[PBEsol] rutile TiO2 with 2 Ti replaced by Al and 1 oxygen vacancy in a supercell of 8 formula units, lowest arrangement found, (110) film clamped to the lattice of SnO2, space group P1 (remark: not checked against measurements): lowest zone-center optical phonon (23-atom cell, no LO-TO splitting) = 82 cm-1, highest zone-center optical phonon (23-atom cell, no LO-TO splitting) = 833 cm-1